{"compound": "organosilicate glass (SiCOH) with one methyl group to each Si (modelled as Si22C22O33H66)", "system": "one H2O molecule", "method": "transition-state theory on PBE0-D3(BJ) on r2SCAN+rVV10 geometries", "remark": "not checked against measurements; the glass is a bond-switching model; may hold only below about 10^4 Pa; uncertain by an order of magnitude or more; a real film may be far more permeable; in some cells a lower path may be missing", "log10 permeability in mol/(m s Pa) at 25 °C (dilute-gas limit, median of 5 cells)": -14.4}
{"compound": "underdense amorphous InGaZnO4 of density 5.53 g/cm³", "system": "O atom (bonded to 2 In and 1 Zn; to 3 In and 1 Zn without the defect; 3.77 Å from the defect) at an O vacancy holding one H (charge -1; as H on metal; the missing O was bonded to 2 In and 1 Ga; nearest metals In at 1.9 Å, Ga at 1.9 Å, In at 2.1 Å, Zn at 3.9 Å and Zn at 3.9 Å)", "method": "LAK on r2SCAN geometries", "remark": "such values missed their lab check; a learned potential made the glass; metals trap two of the electrons, and in HSE06 such forms are almost never as stable as charge +1", "¹⁷O QCC (C_Q) [MHz]": 5.27}
{"compound": "an isolated pair of neutral O and Bi atoms", "system": "lowest electronic state found, relative to the separate atoms", "method": "scalar-relativistic Hartree-Fock", "remark": "not checked against measurements; lacks spin-orbit coupling, which matters here", "pair potential V(r) at r = 1.5 Å [eV]": 5.774, "pair potential V(r) at r = 1.6 Å [eV]": 2.785, "pair potential V(r) at r = 1.8 Å [eV]": 0.255}
{"compound": "gas-phase reaction Se(NEt2)2 → SeH(NEt2) + EtN=CHMe", "method": "PBE0-D3(BJ)", "remark": "not checked against measurements", "enthalpy change of the reaction at 298 K [kJ mol⁻¹]": 38.1, "entropy change of the reaction at 298 K and 1 bar [J/(mol K)]": 198}
{"compound": "elementary step *SiIN(C(CH3)(NCH3))(CH3) → *SiN(C(CH3)(NCH3))(CH3) + *I over IrSi(011) (Si-terminated, cell with b < a < c)", "method": "RPBE//rev-vdW-DF2", "activation energy (E_a) relative to the adsorbed reactant state [eV]": 0.49}
{"compound": "bare Ru(0001)", "system": "reaction HfCp2Cl2 → Hf(C5H5)2Cl* + Cl* (HfCp2Cl2 = dichlorobis(cyclopentadienyl)hafnium), 1.01 nm² cell, gas at 10 Pa", "method": "transition-state theory on rev-vdW-DF2//r2SCAN+rVV10", "remark": "this method missed its lab check on sticking probabilities; a higher saddle may lie on the way; other bonds change too", "base-10 logarithm of the per-site net rate in s⁻¹ at 150 °C, assuming no competing reactions": 4.1, "base-10 logarithm of the per-site net rate in s⁻¹ at 250 °C, assuming no competing reactions": 4.0, "base-10 logarithm of the per-site net rate in s⁻¹ at 350 °C, assuming no competing reactions": 3.1, "base-10 logarithm of the per-site net rate in s⁻¹ at 450 °C, assuming no competing reactions": 0.8}
{"compound": "one Sr atom on a perfect, vacancy-free 1T-HfSe2 ML sheet (freestanding)", "system": "at the relaxed adatom position", "method": "r2SCAN+rVV10", "remark": "the spin state depends on the k-mesh", "Hirshfeld magnetic moment of Sr [μ_B]": 0.02, "net spin magnetization [μ_B]": 2}
{"compound": "an O vacancy with added 2 H near the interface of amorphous Al2O3 on amorphous InGa3Zn2O8", "system": "1.1 Å into the amorphous InGa3Zn2O8 from interface 1", "method": "HSE06 hybrid DFT", "remark": "one site in one model", "net spin moment, q = +1 [μ_B]": 1, "largest atomic Hirshfeld spin population, on Ga, charge state +1 [μ_B]": 0.18}
{"compound": "SrTiO3 (perovskite)", "system": "(001) film clamped to the lattice of BaSnO3, space group Ima2, pseudocubic axes a ≤ b", "method": "DFT-LDA", "remark": "not checked against measurements; omits the quantum motion that keeps real SrTiO3 non-polar", "average polar shift of Ti in the a direction [Å]": 0.207, "mean Ti polar displacement ⟨u_b⟩ [Å]": 0.207, "mean polar off-centring of titanium along the c axis [Å]": 0.000}
{"compound": "Si(100)-(2×1), with one Cl on each dimer atom", "system": "etch step (*Si)2(*SiCl)SiCl + HCl(g) → (*Si)(*SiCl)SiCl2 + *SiH (HCl breaking the Si-Si back bond), 1.18 nm² cell", "method": "transition-state theory on rev-vdW-DF2//r2SCAN+rVV10", "remark": "r2SCAN+rVV10 missed its lab check on barriers", "log10 of the rate per vacant site in s⁻¹ for barrier crossing from the gas phase, 1 Torr and 25 °C": -20.3, "log10 of the rate per vacant site in s⁻¹ for barrier crossing from the gas phase, 1 Torr and 250 °C": -10.4, "log10 of the rate per vacant site in s⁻¹ for barrier crossing from the gas phase, 1 Torr and 600 °C": -5.0, "lg(k/s⁻¹) at 25 °C, reactant already adsorbed": -13.7}
{"compound": "amorphous indium-zinc oxide (5:1 In:Zn)", "system": "O atom (bonded to 3 In; 3.70 Å from the defect) at an O vacancy (charge +2; the missing O was bonded to 2 In and 1 Zn; nearest metals In at 1.9 Å, Zn at 2.0 Å, In at 2.2 Å, In at 3.0 Å and In at 3.2 Å)", "method": "r2SCAN meta-GGA", "remark": "not checked against measurements; a learned potential made the glass; the structure isn't a minimum in HSE06; without the cell's charged background, about 0.2 eV higher per unit of positive charge; with the core hole its sign may differ", "initial-state O 1s binding energy relative to the average for oxygen in the defect-free film [eV]": -0.06, "initial-state contribution to the O 1s binding energy shift, referenced to the same atom with no defect present [eV]": 0.28}
{"compound": "a-In–Ga–Zn–O with cation ratio In:Ga:Zn = 1:3:2", "system": "O atom (bonded to 2 In and 1 Ga; 2.46 Å from the defect) at interstitial H (charge +1; as a hydroxyl; nearest metals Zn at 2.4 Å, Zn at 2.5 Å, In at 2.6 Å, Ga at 2.6 Å and In at 2.7 Å)", "method": "r2SCAN meta-GGA", "remark": "not checked against measurements; a learned potential made the glass; without the cell's charged background, about 0.2 eV higher per unit of positive charge; with the core hole its sign may differ", "initial-state O 1s binding energy relative to the average for oxygen in the defect-free film [eV]": -0.38, "initial-state contribution to the O 1s binding energy shift, referenced to the same atom with no defect present [eV]": 0.17}
{"compound": "amorphous gallium-zinc oxide (1:1 Ga:Zn)", "system": "H atom (of a hydroxyl; nearest O at 0.975 and 1.88 Å; its O has Zn at 1.95 Å (which has 3 O), Zn at 1.98 Å (4 O), Zn at 2.26 Å (5 O)) at an O vacancy holding two H (charge +2; as one H on metal and a hydroxyl; the missing O was bonded to 2 Ga and 1 Zn; nearest metals Ga at 1.7 Å, Ga at 2.1 Å, Zn at 2.2 Å, Zn at 3.3 Å and Zn at 3.5 Å)", "method": "r2SCAN meta-GGA", "remark": "such values missed their lab check, which had only other elements; a learned potential made the glass", "C_Q(²H) [MHz]": 0.259, "asymmetry parameter of the nuclear quadrupole interaction": 0.03}
{"compound": "a-SiO2 with a surface OH coverage of 4.1 per nm²", "system": "reaction O-H* + MoCl5 → O-MoCl4* + HCl at a full inhibitor layer of methanesulfonic acid (bound by MeSO3H + OH* → CH3SO3* + H2O; 3.4 per nm²), less one molecule per cell,, supercell area 1.45 nm², p_gas = 10 Pa", "method": "transition-state theory on rev-vdW-DF2//r2SCAN+rVV10", "remark": "not checked against measurements; an unconfirmed saddle; one patch of a glass that a learned potential made; the separated products may be too high; the slab has a lower form; with estimated vibrations", "base-10 logarithm of the per-site net rate in s⁻¹ at 250 °C, assuming no competing reactions": -10.4, "base-10 logarithm of the per-site net rate in s⁻¹ at 400 °C, assuming no competing reactions": -8.4, "base-10 logarithm of the per-site net rate in s⁻¹ at 550 °C, assuming no competing reactions": -7.0}
{"compound": "(100) face of TiN with no adsorbed species", "system": "recoil ejection of N from the surface, kick 25° from the outward normal at a random open azimuth to the N atom, which has 5 N-Ti bonds to the surface and is outermost, 0.71 nm² cell at 0 K, one trajectory after a recoil of 11.89 eV", "method": "r2SCAN molecular dynamics", "E_⊥(N) at t = 53.1 fs [eV]": 0.91, "E_⊥(N) at t = 69.18 fs [eV]": 0.73}
{"compound": "SiF3-CH3 dissolved in water", "system": "prior to attack on the bond marked by the dash", "method": "B3LYP-D4/C-PCM", "length of the Si–C bond to the leaving group [Å]": 1.815}
{"compound": "a-Al2O3 with a surface OH coverage of 7.2 per nm²", "system": "reaction [C2H2N3]* + Mo(CO)6 → [C2H2N3]Mo(CO)5* + CO at a full inhibitor layer of 1,2,4-triazole (bound by triazole + OH* → C2H2N3* + H2O; 2.7 per nm²), less one molecule per cell,, simulation cell cross-section 1.11 nm²", "method": "ωB97M-V//r2SCAN+rVV10", "remark": "not checked against measurements; one patch of a glass that a learned potential made; the slab has a lower form", "ΔE, separated reactants → adsorbed products [eV]": -0.21}
{"compound": "CH3CH2OH + Br → CH3CH2O + HBr reaction with all species adsorbed on W(110)", "method": "rev-vdW-DF2", "remark": "not checked against measurements", "ΔE_rxn (species adsorbed separately) [eV]": 0.98}
{"compound": "adlayer of PhMe on Mo(110)", "system": "cell cross-section 1.12 nm^2", "method": "optB88-vdW//rev-vdW-DF2", "remark": "not checked against measurements", "E_ads per adsorbate at 0.9 nm⁻² (average, negative = bound) [eV]": -2.39, "E_ads per adsorbate at 1.8 nm⁻² (average, negative = bound) [eV]": -2.32, "E_ads per adsorbate at 2.7 nm⁻² (average, negative = bound) [eV]": -1.80}
{"compound": "N dangling bond (backed by two Si) with S in place of the N near the interface of SiO2 on Si3N4", "system": "6.0 Å from interface 2 on the amorphous Si3N4 side", "method": "HSE06 hybrid DFT", "remark": "one site in one model", "net spin moment, q = +1 [μ_B]": 1, "d(S–Si), shortest bond of the S atom, q = +1 [Å]": 2.136, "IAO partial charge on S (charge state +1) [e]": -0.15, "largest atomic Hirshfeld spin population, on S, charge state +1 [μ_B]": 0.38}
{"compound": "N-decorated O vacancy near the interface of amorphous Al2O3 on amorphous InGaZnO4", "system": "2.0 Å from interface 2 on the amorphous Al2O3 side", "method": "TASK", "remark": "one site in one model; one charge is only metastable; the glass itself may hold the carrier; its depth differs with its charge; the same calculation in HSE06 missed its lab check", "thermodynamic charge-state transition energy (+3/+2) measured from the valence band top of amorphous InGaZnO4 [eV]": -0.35}
{"compound": "wurtzite GaN", "system": "Zr replacing Ga, charge state +1, free-carrier scattering neglected, directionally averaged", "method": "r2SCAN + T-matrix and Boltzmann transport", "remark": "this method missed its lab check on dopants that give free carriers; the defect's scattering is probably a little low", "k_L (300 K, defect conc. 1e17 cm⁻³) [W/(m K)]": 240, "300 K lattice thermal conductivity at a defect density of 1E18 cm-3 [W/(m K)]": 239, "300 K lattice thermal conductivity at a defect density of 1E19 cm-3 [W/(m K)]": 223, "lattice heat conductivity for 1 × 10²⁰ defects per cubic centimetre at 300 K [W/(m K)]": 153, "300 K lattice thermal conductivity at a defect density of 1E21 cm-3 [W/(m K)]": 58.6}
{"compound": "Si3Ge (space group P-4m2) in which In replaces 0.694% of the Si atoms (2.5×10²⁰ cm⁻³)", "system": "ordered alloy, periodic array of neutral dopants, site beside 2 Si and 2 Ge, at the undoped r2SCAN lattice, site symmetry mm2, no spin-orbit coupling", "method": "LAK on r2SCAN geometries", "remark": "the same calculation in HSE06 missed its lab check; another form is close in energy, and other methods may prefer it", "optical (conductivity) effective mass of holes in the c direction (undoped host, RBA, same carrier density) [m0]": 0.330, "optical (conductivity) effective mass of holes normal to the c axis (undoped host, RBA, same carrier density) [m0]": 0.332}
{"compound": "monoclinic HfO2(010) between Mo(110) electrodes", "system": "O atom (bonded to 2 Mo at 2.15 to 2.27 Å and 2 Hf at 2.17 to 2.21 Å; 1.6 Å into the monoclinic HfO2(010) from the electrode's outer plane) in a stack", "method": "PBEsol ΔSCF on r2SCAN geometries", "remark": "atoms' shifts narrowly missed their lab check; one small model of the interface; the shift's zero is unsure by a few tenths of an eV", "ΔE_B(O 1s) relative to the m-HfO2(010) average taken 3–5.5 Å from the metal electrode [eV]": -0.18, "oxygen 1s chemical shift excluding final-state screening, referred to the average photoemission line in monoclinic-phase HfO2(010) between 3 and 5.5 Å from the metal [eV]": 0.57, "screening-induced part of the O 1s BE shift (total minus initial-state) relative to the mean line 3 to 5.5 Å from the metal in monoclinic HfO2(010) [eV]": -0.75}
{"compound": "amorphous In-Ga oxide (In:Ga = 3:1)", "system": "metal with a share of the trapped electrons at interstitial H (charge -1; with two electrons trapped on metals)", "method": "HSE06 on r2SCAN geometries", "remark": "such values missed their lab check, which had only other elements; a learned potential made the glass; most sites may ionize in a larger cell; some sites aren't minima in HSE06; some sites include a lasting rearrangement of the glass; most sites are probably less stable than at charge +1", "average magnitude of C_Q = e²qQ/h for ¹¹⁵In over 25 sites where the species is In [MHz]": 266, "min. absolute ¹¹⁵In QCC (C_Q, 25 In sites) [MHz]": 64, "¹¹⁵In C_Q magnitude (max. of 25 In sites) [MHz]": 548, "site-to-site variation in the absolute ¹¹⁵In quadrupole coupling constant C_Q (1σ, 25 indium sites) [MHz]": 113, "average magnitude of C_Q = e²qQ/h for ¹¹⁵In over the 5 sites with In–O coordination number 3 [MHz]": 359, "average magnitude of C_Q = e²qQ/h for ¹¹⁵In over the 13 sites with In–O coordination number 4 [MHz]": 264}
{"compound": "m-ZrO2(-111) hydroxylated with 4.5 bridging OH nm⁻²", "system": "reaction O-H* + HfCl4 → O-HfCl3* + HCl at a full inhibitor layer of acetylacetone (enol) (bound by Hacac + OH* → C5H7O2* + H2O; 3.0 per nm²), less one molecule per cell,, supercell area 1.33 nm², p_gas = 10 Pa", "method": "transition-state theory on HSE06-D3(BJ)//r2SCAN+rVV10", "remark": "not checked against measurements; a lower path may exist; from a constrained structure, not a true saddle; the reference layer relaxed to a lower form; the top may be a constrained point on the way into the layer; with estimated vibrations", "Arrhenius parameter E_a for the rate constant from the adsorbed state at 250 °C [eV]": 1.04, "log10 of the first-order rate constant for reaction of the adsorbed species, in s⁻¹, at 250 °C": 3.5, "log10 of the fraction of impinging molecules that react at 250 °C": 0.0}
{"compound": "decomposition of surface-bound CHCOH to surface-bound CHCO and hydrogen adatom on Co(0001)", "method": "RPBE//rev-vdW-DF2", "activation energy (E_a) relative to the adsorbed reactant state [eV]": 1.06, "E_TS relative to the gas-phase reactant [eV]": -1.29}
{"compound": "monoclinic HfO2", "space_group": "P2_1/c", "system": "C interstitial defect, charge +1, spin 1/2, about C1 symmetry, nucleus: Hf with 7 O at 2.03 to 2.22 Å, 3.0 Å from the atom with the most spin", "method": "HSE06 hybrid DFT", "remark": "the isotropic part lacks core polarization", "Hf-177 isotropic HFCC [MHz]": 33.7, "axial hyperfine constant b of hafnium-177 with A∥ = a + 2b [MHz]": 2.07}
{"compound": "substitutional Ti at a site 2.2 Å below the Ir(111) surface", "method": "r2SCAN+rVV10 on rescaled rev-vdW-DF2 geometries", "remark": "the same calculation in rev-vdW-DF2 missed its lab check on pure metals", "formation energy of substitutional Ti on the Ir site (referenced to the elemental solids) [eV]": -3.63, "energy of segregation from the corresponding site 4.4 Å deep to this site (negative if favorable) [eV]": -0.72}
{"compound": "amorphous Ga2O3", "system": "O atom (neighbours Ga at 1.87 Å (which has 4 O), Ga at 1.89 Å (5 O), Ga at 2.07 Å (6 O), Ga at 2.32 Å (5 O)), defect-free, quenched sample 4, 1 eV broadening, energy scale calibrated to ZnO's measured peak", "method": "LAK with a full core hole on r2SCAN geometries", "remark": "not checked against measurements; a learned potential made the glass", "oxygen K-edge photoabsorption cross section at peak 1 of 3 [Mb]": 1.24, "X-ray absorption cross-section σ at the 2nd of 3 O K-edge peaks [Mb]": 0.75, "oxygen K-edge X-ray absorption cross section at peak 3 of 3 [Mb]": 0.83}
{"compound": "Os2B3", "space_group": "P6_3/mmc", "system": "r²SCAN geometry", "method": "r2SCAN + Boltzmann transport with a constant relaxation time", "remark": "this method missed its lab check on Hall coefficients for a constant mean free path", "weak-field ordinary Hall coefficient at 295 K with the magnetic field along the a axis [×10⁻¹⁰ m³/C]": 4.28, "ordinary Hall coefficient R_0 in the low-field limit (T = 295 K, H ∥ c, negative for electrons) [×10⁻¹⁰ m³/C]": -0.790, "ordinary R_H at 295 K (low-field limit, directional average, negative if electron-like) [×10⁻¹⁰ m³/C]": 2.59}
{"compound": "N on O's site in amorphous In-Ga-Zn oxide (In:Ga:Zn = 4:2:3)", "system": "at an O site originally bonded to In at 2.07 Å, In at 2.10 Å, In at 2.17 Å", "method": "HISS", "remark": "a learned potential made the glass; not checked against measurements, and a related check on crystals missed; one site in one model", "V_O filling energy per ½N2 (charge 0 vacant, -1 occupied, ε_F at the CBM, negative if energy is released) [eV]": 1.10, "V_O filling energy per ½N2 (charge +2 vacant, -1 occupied, ε_F at the CBM, negative if energy is released) [eV]": 0.71}